First-principles data

r2SCAN meta-GGA predicts that ytterbium magnesium fluoride (Yb$_{2}$MgF$_{6}$) [P2$_{1}$/c, #14] has a net magnetic moment μ of 0.00 μB per atom.
r2SCAN+rVV10 predicts that mercury gold iodide (HgAu$_{2}$I$_{4}$) [C222, #21] has a volume of 35.7 Å^3/atom.
r2SCAN+rVV10 gives ZnBeSi2O6 [R-3] a static dielectric constant κ of 5.6.
r2SCAN+rVV10 gives lithium magnesium antimonide (LiMgSb) [P6$_{3}$mc, #186] a net magnetic moment μ of 0.00 μB per atom.